At the GGA-PBEsol level, hexagonal MgCN2 (magnesium cyanamide) (space group P63/mmc) (P = 4.5 GPa) shows a theoretical smallest direct gap of 3.898 eV.

According to GGA-PBEsol, BiSAt (space group P21/m) (+4.5% uniaxial strain along [100]) has a theoretical smallest direct gap of 1.523 eV.

At the rMGGAC level, monoclinic InAlBP3 (space group Cm) (uniaxial strain ε = +1.2% along [010]) (remark: doubtful: the run may have ended in a false, metastable or unconverged electronic or spin state) shows a theoretical smallest direct gap of 1.274 eV.

At the DFT-LDA level, tetragonal BaMgO2 (space group P4/nmm) (P = 12 GPa) shows a theoretical smallest direct gap of 2.849 eV.